Q: What does r²SCAN+U give for rhombohedral B2 Mn1 O6 Ti1 in R-3?
A: The largest sphere-integrated spin magnetic moment is 4.31 μB.

Task: estimate the r2SCAN meta-GGA result for monoclinic Gd2 O5 Si1 in C2/c.
Answer: largest sphere-integrated spin magnetic moment 6.85 μB and total energy of the lowest non-AM ordering minus that of the lowest AM ordering -0.9 meV per magnetic atom

Q: What does r2SCAN meta-GGA give for tetragonal Co2 Ga4 Rh1 in I4/mmm?
A: The largest sphere-integrated spin magnetic moment is 1.07 μB, the splitting between spin-up and spin-down bands averaged over the top 1 eV of filled states is 0.121 eV, the mean spin-splitting energy over the first 1 eV of the unoccupied bands is 0.11 eV and the max. current spin polarization P_max is 25 %.

Task: estimate the r²SCAN+U result for triclinic Cu5 K1 O13 V3 in P-1.
Answer: largest sphere-integrated spin magnetic moment 0.72 μB

Q: What does r2SCAN meta-GGA give for monoclinic C3 Cr4 Ga3 Y2 in C2/c?
A: The largest sphere-integrated spin magnetic moment is 1.59 μB and the total energy of the lowest non-AM ordering minus that of the lowest AM ordering is -26 meV per magnetic atom.

Q: What does r²SCAN+U+rVV10 give for monoclinic C4H8CuN2O6 in P2_1/c?
A: The largest sphere-integrated spin magnetic moment is 0.73 μB, the splitting between spin-up and spin-down bands averaged over the top 1 eV of filled states is 0.014 eV, the mean spin-splitting energy over the first 1 eV of the unoccupied bands is 0.002 eV and the total energy of the lowest non-AM ordering minus that of the lowest AM ordering is 0.0 meV per magnetic atom.

Task: estimate the r2SCAN meta-GGA result for TaVCo in Imma.
Answer: largest sphere-integrated spin magnetic moment 0.74 μB, splitting between spin-up and spin-down bands averaged over the top 1 eV of filled states 0.065 eV, mean spin-splitting energy over the first 1 eV of the unoccupied bands 0.086 eV and total energy of the lowest non-AM ordering minus that of the lowest AM ordering 1.2 meV per magnetic atom

Task: estimate the r²SCAN+U result for monoclinic Ca1 Co2 La3 O8 in Cm.
Answer: largest sphere-integrated spin magnetic moment 2.41 μB